Simulation summary

| formula | space group | theory | remark | hole effective mass (harmonic mean over directions) [m_e] |
|---|---|---|---|---|
| Al2S2Te | C2/m | r²SCAN | - | 0.366 |
| Si2TeS3 | Cm | rVV10 | doubtful | 1.691 |
| monoclinic LaHSe2 | P2_1/m | r²SCAN+D3(BJ) | doubtful | 0.584 |
| monoclinic Nb3VS10 | Pm | rVV10 | doubtful: the gap is so narrow that the bands may be inverted | 0.323 |
| triclinic TlPS2TeSe | P1 | PBEsol+D3(BJ) | - | 0.541 |
| CsTlBr2 | R-3m | TASK | doubtful | 1.760 |
| trigonal InGa5As6 | P3m1 | r²SCAN+D3(BJ)+SOC | - | 0.128 |
| MgInAlSe4 | I-4 | mTASK | doubtful | 1.602 |